First-principles data

diffusion of the pair of substitutional S and a vacancy on Ni sites along the coincidence interface of NiAl(110) with two sheets of graphene, matched at 9:20 surface cells, rotated by 30°, graphene strained by 0.8% and -1.2% by r²SCAN+rVV10 (remark: the same calculation in r2SCAN missed its lab check; an idealized interface) → segregation energy referenced to the identical defect in bulk NiAl (negative values favor segregation) -2.94 eV
SiH3(NMe2) adsorbed on bare monoclinic WO3(001), coverage 0.92 per nm², intact by r²SCAN+rVV10 (remark: at best metastable, as a reacted form is lower in r2SCAN+rVV10) → Bader charge on the adsorbate (net, positive for electron loss) 0.14 e, vacuum level shift upon adsorption -0.60 eV